DFT results

Formula & Symmetry & Theory & Result \\
\hline
Na4MgGe2S6 & C2 & r²SCAN & mean Bader basin volume (Na) 9.5 Å³; mean Bader basin volume (Mg) 6.1 Å³; mean Bader basin volume (Ge) 14.3 Å³; mean Bader basin volume (S) 34.0 Å³ \\
LiBa3PtO6 & R-3c & r²SCAN & mean Bader basin volume (Li) 3.6 Å³; mean Bader basin volume (Ba) 22.9 Å³; mean Bader basin volume (Pt) 11.6 Å³; mean Bader basin volume (O) 14.4 Å³ \\
B20 NiSi & P213 & r²SCAN & mean Bader basin volume (Ni) 11.0 Å³; mean Bader basin volume (Si) 11.2 Å³ \\
Na2ZnS2 & Ibam & r²SCAN & mean Bader basin volume (Na) 9.9 Å³; mean Bader basin volume (Zn) 12.6 Å³; mean Bader basin volume (S) 35.9 Å³ \\
TiAu6Al2 & Fmmm & r²SCAN & mean Bader basin volume (Ti) 9.7 Å³; mean Bader basin volume (Au) 20.9 Å³; mean Bader basin volume (Al) 6.9 Å³ \\
CrFeRuGa & Imm2 & r²SCAN & mean Bader basin volume (Cr) 10.8 Å³; mean Bader basin volume (Fe) 11.7 Å³; mean Bader basin volume (Ru) 17.6 Å³; mean Bader basin volume (Ga) 13.3 Å³ \\
RhPt & Pmmn & r²SCAN & mean Bader basin volume (Rh) 13.6 Å³; mean Bader basin volume (Pt) 15.5 Å³ \\
C15H11ClLiN3O4 & P-1 & r2SCAN+rVV10 & mean Bader basin volume (Li) 3.2 Å³; mean Bader basin volume (C) 10.2 Å³; mean Bader basin volume (O) 17.0 Å³; mean Bader basin volume (N) 14.7 Å³; mean Bader basin volume (H) 6.3 Å³; mean Bader basin volume (Cl) 5.3 Å³ \\
Li2Al(CO3)(PO4) & P21/m & r²SCAN & mean Bader basin volume (Li) 3.4 Å³; mean Bader basin volume (Al) 3.2 Å³; mean Bader basin volume (C) 3.4 Å³; mean Bader basin volume (P) 2.6 Å³; mean Bader basin volume (O) 15.6 Å³ \\
VPd2Pt4 & C2/m & r²SCAN & mean Bader basin volume (V) 9.4 Å³; mean Bader basin volume (Pd) 14.6 Å³; mean Bader basin volume (Pt) 16.4 Å³ \\
LaRhAs2 & R-3m & r²SCAN & mean Bader basin volume (La) 21.4 Å³; mean Bader basin volume (Rh) 18.2 Å³; mean Bader basin volume (As) 21.5 Å³ \\
LiAgF4 & C2/c & r²SCAN & mean Bader basin volume (Li) 3.0 Å³; mean Bader basin volume (Ag) 13.7 Å³; mean Bader basin volume (F) 13.8 Å³ \\
Sc4PdPt2 & R-3m & r²SCAN & mean Bader basin volume (Sc) 11.5 Å³; mean Bader basin volume (Pd) 22.4 Å³; mean Bader basin volume (Pt) 34.2 Å³ \\
Zr6AuSb2 & P-62m & r²SCAN & mean Bader basin volume (Zr) 18.2 Å³; mean Bader basin volume (Au) 28.6 Å³; mean Bader basin volume (Sb) 31.5 Å³ \\
CuAu-ordered In0.5Ga0.5Sb & - & r2SCAN+rVV10 & mean Bader basin volume (In) 27.0 Å³; mean Bader basin volume (Ga) 21.2 Å³; mean Bader basin volume (Sb) 38.9 Å³ \\
Hf5TiN5 & C2/m & r²SCAN & mean Bader basin volume (Hf) 13.3 Å³; mean Bader basin volume (Ti) 8.6 Å³; mean Bader basin volume (N) 12.0 Å³ \\